Q: What does PBEsol give for Sc2InBN4 in No. 166?
A: The lowest optical phonon frequency at Γ (imaginary shown as negative) is -514.5 cm-1, the mean electronic dielectric constant ε∞ is 10.21 and the static refractive index n(0) averaged over directions is 3.195.

Task: estimate the MACE-MPA-0 (machine-learned potential) result for AlSc2Ga3N6 in No. 156 (+2% strain along [0001], no Poisson relaxation).
Answer: total energy per atom referenced to zero strain 5.460 meV per atom and uniaxial stress (tension positive) 8.580 GPa

Task: estimate the rev-vdW-DF2 result for SiGe5 in I-4m2 (at 3 GPa).
Answer: atomic volume 21.9 Å³/atom

Task: estimate the TPSS result for Ba2BiTaO6 in No. 225.
Answer: atomic volume 16.1 Å³/atom